Computed values

We ran HSE06 with spin-orbit coupling on rhombohedral ordered Sn0.75Ge0.25Te (space group R3m) and found that its Rashba contribution to the spin texture at the conduction band edge (HSE06) is 100 %, its single-axis share of the spin texture at the conduction band minimum in HSE06 is 50 %, its overall single-axis fraction of the CBM spin texture (HSE06) is 50 %, its valley splitting at the valence band maximum (HSE06) is 0.000 meV and its HSE06+SOC band gap indirectness (E_dir − Eg) is 0.00 eV.